Calculated properties

According to optB86b-vdW, Al₅N₄As [Cm] has a D(E) averaged from about 0.4 eV below to about 0.4 eV above E_F of 0.090 states/eV per atom. At the PBEsol level, the (112̄0) surface plane of Mg₄Pt₂GaGe [P6̄m2] (10.9 Å film) shows a surface energy per unit area of 1.2 J/m2. At the PBEsol level, a neutral Mo vacancy (VMo) (site 1 of 2) in Nb₂Mo₃N₅ [P6̄m2] (40-atom cell, from the pure elements) shows a formation energy of 0.4 eV. According to TASK, Pb on the Bi site (PbBi) (site 2 of 2) in BaBiO₃ [R3] (1 in 8) has a net spin magnetic moment per cell of 0.999 μB and a maximum site-projected spin moment of 0.078 μB. According to LDA, the (001) surface of Ni4Au2Si7 [C2/m] (22.4 Å film) has a calculated E_gap of 0.0 eV. According to HSE06, the (11-20) surface of ZnMoN2 [P63mc] (7.2 Å film) has a calculated E_gap of 0.7 eV. According to PBEsol+D3(BJ), ordered CuIn₀.₅Al₀.₅Te₂ [I4̄] (remark: doubtful: it includes the strain energy of another functional's geometry) has a heat of formation of -0.1 eV/atom. At the PBEsol level, a neutral P vacancy (VP) (site 2 of 2) in ordered Ga₀.₅Al₀.₅P₀.₇₅Sb₀.₂₅ [Amm2] (32-atom cell, from the pure elements) (remark: doubtful) shows a formation energy of 3.6 eV. At the HSE06 level, the (112̄0) surface plane of AlB2-type BaGa₂ (4.4 Å film) (remark: doubtful) shows a D(E) averaged from about 0.2 eV below to about 0.2 eV above E_F of 0.368 states/eV per atom. According to r2SCAN, the (110) surface plane of Rh₂CuAl [Fm3̄m] (10.4 Å film) has a surface energy per unit area of 2.1 J/m2. According to vdW-DF, Bi₂PbSnO₆ [R3] has an electron effective mass of 0.94 m0. At the HSE06 level, Pt on the Rh site (PtRh) in RhPd₇ [Fm3̄m] (1 in 4) shows a ΔE_sub of -0.5 eV. At the r2SCAN+rVV10 level, Mo substituting for Sn in rock-salt SnSe [Fm-3m] (1 in 16) (remark: doubtful: the moment doesn't fit the electron count, so bands are partly filled on this k-mesh) shows a net spin magnetic moment per cell of 3.417 μB and a maximum site-projected spin moment of 2.575 μB. According to r2SCAN, the (010) surface plane of Cr₂Pd₆Ni [Fmmm] (11.1 Å film) (remark: not the ground state; doubtful) has a workfunction of 4.7 eV. At the r2SCAN+D3(BJ) level, Zr₂O₂TeS [Imma] shows a heat of formation of -2.6 eV/atom. According to r2SCAN+D3(BJ)-ATM, Br on the S site (BrS) (site 1 of 2) in 4Hb-TaS₂ (1 in 24) has a ΔE_sub of 0.3 eV.